DFT results

Ca3PbGa4O10 in P1 / MACE-MPA-0+D3(BJ) (machine-learned potential) / S-wave velocity of the polycrystalline material 3.129 km/s / Debye temperature (elastic) 446.7 K
Be4Li2NaKP4 in C2/m / LC-ωPBE / S-wave velocity of the polycrystalline material 4.701 km/s / Debye temperature (elastic) 611.9 K
CrW2Ta in Imm2 / GGA-PBEsol / S-wave velocity of the polycrystalline material 2.702 km/s / Debye temperature (elastic) 364.2 K
Hg2CuAs2O8 in P-1 / GGA-PBEsol / S-wave velocity of the polycrystalline material 1.541 km/s / Debye temperature (elastic) 210.2 K
Al2GaScN4 in Cmmm / GGA-PBEsol / S-wave velocity of the polycrystalline material 5.644 km/s / Debye temperature (elastic) 883.2 K
OsSi4Sb4 in P1 / GGA-PBEsol / S-wave velocity of the polycrystalline material 2.967 km/s / Debye temperature (elastic) 346.4 K
Li4HfPtO6 in C2 / GGA-PBEsol / S-wave velocity of the polycrystalline material 2.727 km/s / Debye temperature (elastic) 426.8 K
PtPdK4S4 in Cm / GGA-PBEsol / S-wave velocity of the polycrystalline material 1.944 km/s / Debye temperature (elastic) 223.7 K
InAlCdGeSbAs3 in P1 / PET-OMat-S (machine-learned potential) / S-wave velocity of the polycrystalline material 2.294 km/s / Debye temperature (elastic) 250.8 K
Mg2Zn3S2Te3 in Imm2 / GGA-PBEsol / S-wave velocity of the polycrystalline material 2.117 km/s / Debye temperature (elastic) 239.0 K
AgHg2InTeSe3 in Cm / GGA-PBEsol / S-wave velocity of the polycrystalline material 1.423 km/s / Debye temperature (elastic) 154.7 K
HgCd3SSeTe2 in Amm2 / GGA-PBEsol / S-wave velocity of the polycrystalline material 1.490 km/s / Debye temperature (elastic) 160.4 K
Mg2Pb2SeSTe2 in Pm / GGA-PBEsol / S-wave velocity of the polycrystalline material 1.906 km/s / Debye temperature (elastic) 212.9 K
Zr2V2SnGe in Imma / PET-MAD-S 1.6 (machine-learned potential) / S-wave velocity of the polycrystalline material 2.517 km/s / Debye temperature (elastic) 318.6 K
NiCo2Pt in P4/mmm / HSE / S-wave velocity of the polycrystalline material 2.584 km/s / Debye temperature (elastic) 365.3 K
ordered Ga0.4Al0.6P in Imm2 / GGA-PBEsol / S-wave velocity of the polycrystalline material 3.975 km/s / Debye temperature (elastic) 482.1 K
Ba2CdBi2 in Cmc21 / r²SCAN / S-wave velocity of the polycrystalline material 1.539 km/s / Debye temperature (elastic) 148.6 K
Lu2AlGaN4 in C2/m / GGA-PBEsol / S-wave velocity of the polycrystalline material 3.231 km/s / Debye temperature (elastic) 482.9 K
Al6Cu2Nb3Ti in R3m / PET-OMat-S (machine-learned potential) / S-wave velocity of the polycrystalline material 4.249 km/s / Debye temperature (elastic) 562.7 K
Sc3Cu3SiSe8 in P-4 / GGA-PBEsol (remark: doubtful: two programs disagree under PBEsol) / S-wave velocity of the polycrystalline material 1.050 km/s / Debye temperature (elastic) 123.8 K
Ti3GaB in Cmcm / HSE / S-wave velocity of the polycrystalline material 4.402 km/s / Debye temperature (elastic) 591.9 K
Ba2CrO4 in I4/mmm / GGA-PBEsol / S-wave velocity of the polycrystalline material 2.792 km/s / Debye temperature (elastic) 383.6 K
In6Cd3SrO12Te in R3m / GGA-PBEsol / S-wave velocity of the polycrystalline material 1.621 km/s / Debye temperature (elastic) 199.4 K
Mg6Ca3Sr2Ba in C2/m / SevenNet-0 (machine-learned potential) / S-wave velocity of the polycrystalline material 1.961 km/s / Debye temperature (elastic) 200.0 K
CsLiAgCl2I in P21 / GGA-PBEsol / S-wave velocity of the polycrystalline material 0.922 km/s / Debye temperature (elastic) 97.66 K
InAlB2N4 in Pmm2 / GGA-PBEsol / S-wave velocity of the polycrystalline material 5.236 km/s / Debye temperature (elastic) 833.8 K
Ag3Cu3O2 in P1 / MACE-MPA-0 (machine-learned potential) / S-wave velocity of the polycrystalline material 1.781 km/s / Debye temperature (elastic) 251.8 K
NiRhCa2Ge2 in P-4m2 / GGA-PBEsol (remark: doubtful: two programs disagree under PBEsol) / S-wave velocity of the polycrystalline material 1.966 km/s / Debye temperature (elastic) 245.7 K
CdZnMg2Se4 in Cm / PET-OMat-S (machine-learned potential) / S-wave velocity of the polycrystalline material 2.082 km/s / Debye temperature (elastic) 232.2 K
TiReB2 in Amm2 / GGA-PBEsol / S-wave velocity of the polycrystalline material 4.424 km/s / Debye temperature (elastic) 681.1 K
AuTlI3Br in Cc / rVV10 / S-wave velocity of the polycrystalline material 0.945 km/s / Debye temperature (elastic) 93.89 K
Ga2Al2InCuO8 in Imm2 / MACE-MPA-0 (machine-learned potential) / S-wave velocity of the polycrystalline material 3.400 km/s / Debye temperature (elastic) 513.8 K